[transition-state theory on optB88-vdW//r²SCAN+rVV10 (no better than guessing on published processes)] TiSi2(001) (C54, bare) vs. SiO2 (amorphous, 4.1 OH/nm²), initial uptake of trichloro(cyclopentadienyl)hafnium with no inhibitor, 10 Pa precursor partial pressure (remark: r2SCAN+rVV10 missed its lab check on sticking probabilities; first steps on ideal surfaces, not a film's selectivity; one patch of a glass that a learned potential made; the slab has a lower form; this approach missed its lab check on selectivity; uptake on SiO2 may be too low; uptake on TiSi2(001) may be too high): log₁₀(r(TiSi2(001))/r(SiO2)), T = 150 °C = 0.2, log₁₀(r(TiSi2(001))/r(SiO2)), T = 250 °C = 1.0, log₁₀(r(TiSi2(001))/r(SiO2)), T = 350 °C = 1.8